Simulation summary

Formula, Space group, System, Theory, Remark, Formation energy [eV per atom]
As2Ba3Sb, #189, -, r²SCAN, -, -1.26
Sc3Zn4, #139, -, MS-PBEl, doubtful: it includes the strain energy of another functional's geometry, -0.22
AuCuSb, #216, -, HSE06, -, -0.02
Ag2Cu2Ru3, #107, -, r²SCAN, -, 0.32
Ca2Ge, Fm-3m, -, PBEsol, -, -0.62
C5Ti2WZr2, #160, "ordering with R3m symmetry, 12% of pairs unlike", r²SCAN, -, -0.81
AlGa4InLa2Pd2, #25, -, r²SCAN, -, -0.78
Au6Ba2InTl5, #6, -, AM05, doubtful: it includes the strain energy of another functional's geometry, -0.29